We ran r²SCAN on an In atom (bonded to 5 O; 3.63 Å from the defect) at interstitial H (charge -1; as H on metal; nearest metals Zn at 1.7 Å, Zn at 1.8 Å, Ga at 3.3 Å, In at 3.5 Å and In at 3.6 Å) in low-density a-InGaZnO4 model with ρ = 5.24 g·cm⁻³ (remark: not checked against measurements; a learned potential made the glass; usually not the lowest form at this charge; includes a lasting rearrangement of the glass; without the cell's charged background, about 0.2 eV higher per unit of positive charge; with the core hole its sign may differ) and found that its In 1s binding energy shift in the initial-state approximation, relative to the In mean in the pristine film is 0.80 eV and its initial-state In 1s core-level binding energy shift relative to the same atom in the defect-free structure is 0.78 eV. We ran r²SCAN on an H atom (of a hydroxyl; nearest O at 1.000 and 1.66 Å; its O has In at 2.19 Å (which has 7 O), In at 2.29 Å (4 O), In at 2.43 Å (5 O)) at interstitial H (charge -1; as a hydroxyl; nearest metals In at 2.5 Å, Zn at 2.6 Å, In at 2.7 Å, In at 2.9 Å and In at 2.9 Å) in amorphous In-Zn oxide (In:Zn = 2:1) (remark: such values missed their lab check, which had only other elements; a learned potential made the glass; it may ionize in a larger cell; metals trap two of the electrons, and in HSE06 such forms are almost never as stable as charge +1; includes a lasting rearrangement of the glass) and found that its nuclear quadrupole coupling constant C_Q of ²H is 0.196 MHz and its asymmetry parameter of the nuclear quadrupole interaction is 0.03. When Ru at the Rh(111)/β-Si3N4(0001) coincidence interface (A = 1.56 nm² per solute, coincidence lattice of 25:3 surface meshes, azimuthal rotation 30°, Si3N4 strained by 2% and 2%) is calculated with r²SCAN (remark: not checked against measurements; an idealized interface, with no sites tried inside the Si3N4; the host has moments that may be an artifact), the solute segregation energy to the free Rh fracture surface relative to a substitutional site in bulk Rh (negative if bound) is -0.16 eV. When the surface reaction SiHCl2(a) → SiCl2(a) + H(a) on the Si termination of TiSi(210) (unit cell axes b < c < a) is calculated with RPBE//rev-vdW-DF2, the activation energy from the adsorbed reactant is 0.36 eV.